PBEsol gives the (110) surface of MoPt5Cu4 (P4/mmm) (3.9 Å film) a D(E) averaged from about 0.2 eV below to about 0.2 eV above E_F of 1.102 states/eV per atom.
r²SCAN gives the (110) surface of Zr2AuAg (P4/mmm) (8.6 Å film) a D(E) averaged from about 0.2 eV below to about 0.2 eV above E_F of 1.147 states/eV per atom.
optPBE-vdW gives the (110) surface of Au6InSn3 (Cmc21) (13.9 Å film) a D(E) averaged from about 0.2 eV below to about 0.2 eV above E_F of 0.373 states/eV per atom.
HSE12s gives a (11-20)-oriented Y2RhZn6 surface (P-3m1) (film 11.1 angstroms in thickness) a D(E) averaged from about 0.2 eV below to about 0.2 eV above E_F of 0.513 states/eV per atom.
r2SCAN+SOC gives a (001)-oriented Pd3CuZn surface (Cmcm) (film 6.1 angstroms in thickness) a D(E) averaged from about 0.2 eV below to about 0.2 eV above E_F of 0.504 states/eV per atom.
r²SCAN predicts that a (001)-oriented MgPd7Sb2As2 surface (C2/m) (film 15.0 angstroms in thickness) has a D(E) averaged from about 0.2 eV below to about 0.2 eV above E_F of 0.467 states/eV per atom.
LDA gives the (0001) surface of Mn3Fe (P63/mmc) (11.7 Å film) a D(E) averaged from about 0.2 eV below to about 0.2 eV above E_F of 1.091 states/eV per atom.
PBEsol gives the (110) surface of PdAsO4 (I41md) (6.9 Å film) a D(E) averaged from about 0.2 eV below to about 0.2 eV above E_F of 0.341 states/eV per atom.
HISS+SOC predicts that a (11-20)-oriented Zr2ZnN surface (R-3m) (film 9.8 angstroms in thickness) has a D(E) averaged from about 0.2 eV below to about 0.2 eV above E_F of 0.372 states/eV per atom.
r²SCAN predicts that a (010)-oriented CaRhBi surface (Pnma) (film 4.7 angstroms in thickness) has a D(E) averaged from about 0.2 eV below to about 0.2 eV above E_F of 0.483 states/eV per atom.
TASK gives the (11-20) surface of Zr3VIn2C2 (P3m1) (8.1 Å film) a D(E) averaged from about 0.2 eV below to about 0.2 eV above E_F of 0.494 states/eV per atom.
HISS predicts that a (101) thin film of Ag2In (~8 Å thick ({610} of the parent cubic lattice)) has a D(E) averaged from about 0.2 eV below to about 0.2 eV above E_F of 0.324 states/eV per atom.
HSE06 gives a (10-10)-oriented Mg3CuAl3Ge2 surface (P-62m) (film 17.4 angstroms in thickness) a D(E) averaged from about 0.2 eV below to about 0.2 eV above E_F of 0.202 states/eV per atom.
LDA gives the (110) surface of FePt4Pd4 (I4/mmm) (11.6 Å film) a D(E) averaged from about 0.2 eV below to about 0.2 eV above E_F of 1.197 states/eV per atom, a spin polarisation in the vicinity of the Fermi level of -5.00 % and a maximum local spin moment of 3.158 Bohr magnetons.
r²SCAN predicts that the (100) surface of Ti2Ga5 (P4/mbm) (18.1 Å film) has a D(E) averaged from about 0.2 eV below to about 0.2 eV above E_F of 0.676 states/eV per atom.
PBEsol gives a (111)-oriented VMo surface (Fd-3m) (film 10.5 angstroms in thickness) a D(E) averaged from about 0.2 eV below to about 0.2 eV above E_F of 0.974 states/eV per atom.